Computed values

formula, space group, system, theory, remark, result
Rb2MoCl4Br2, "I4/mmm, No. 139", -, r2SCAN, -, density ρ 3.468 g cm⁻³; mean nearest-neighbour distance 2.687 angstrom; lattice parameter a 7.138 angstrom; unit-cell parameter c 10.68 angstrom; Rb-site bond length averaged over the 12 nearest neighbours 3.642 angstrom
LaNiGe2Sn, "I4mm, No. 107", -, HSE06, -, calculated Eg 0.00 eV
Ca2Zn3SSe4, "R3m, No. 160", -, r2SCAN+D3(BJ), -, mean high-frequency relative permittivity 5.163; orientationally averaged refractive index in the long-wavelength limit 2.272
HfZnIn, P63/mmc, -, r2SCAN, -, mean density of states in a window of roughly ±0.2 eV centred on EF 0.346 states/eV per atom; Drude plasma energy ħω_p averaged over directions 3.915 eV; basal-plane Drude plasma energy ħω_p 2.711 eV; c-axis unscreened plasma energy 5.594 eV; ⟨ρλ⟩ (orientational average) 20.84 10⁻¹⁶ Ω m²; in-plane ρλ product 39.08 10⁻¹⁶ Ω m²
Hf3Nb5Ru4, "I4/mmm, No. 139", -, N12, -, calculated Eg 0.00 eV
Zn3PdAg, "C2/c, No. 15", -, PET-OMAD-S (machine-learned potential), -, lowest ω_opt(Γ) (< 0 if imaginary) 31.31 cm-1
TiNi2Ge, "P6_3/mmc, No. 194", -, HSE06, -, calculated Eg 0.00 eV
Au3Ag4, Immm, +3.6% uniaxial strain along [010], SOGGA, -, volume 16.6 Å3/atom
V4NiPd, Cmmm, -3% biaxial strain in the (001) plane, r2SCAN+rVV10, -, mean density of states in a window of roughly ±0.2 eV centred on EF 0.983 states/eV per atom; strain energy per atom 10.49 meV atom⁻¹; mean in-plane stress σ∥ (positive = tensile) -3.945 GPa
ZrWB4, "Immm, No. 71", -, r2SCAN, -, heat of formation -0.58 eV per atom
MgTiTa, "P4/nmm, No. 129", -, PBEsol, without LO-TO splitting, highest optical phonon frequency at Γ 275 cm-1
β-KrF2, "P4_2/mnm, No. 136", under 2 GPa, r2SCAN+rVV10, -, volume change -8.190 %
Sc3HfZr2Ni6, "C2/m, No. 12", +2% biaxial strain parallel to (001), r2SCAN+rVV10, -, volume 16.0 Å3/atom
SnPbSi4C2Ge4, Cm, -, SevenNet-0 (machine-learned potential), -, shear modulus (VRH average) 22.62 GPa; aggregate Young's modulus Y (VRH) 60.97 GPa; maximum zone-centre phonon frequency ω_max of the modelled cell 656.2 cm-1; formation energy referenced to the P3m1 phases of SnSi2CGe2 and PbSi2CGe2 -0.271 meV atom⁻¹; Poisson's ratio (Hill) 0.348; polycrystalline longitudinal elastic wave velocity vl 4.381 km s⁻¹
Ag2SnSTeSe, "Cc, No. 9", -, PET-OMat-S (machine-learned potential), -, B0 40 GPa
YZrSnC, P-3m1, -, r2SCAN, -, c-axis ρe-ph at 300 K 458.6 μΩ cm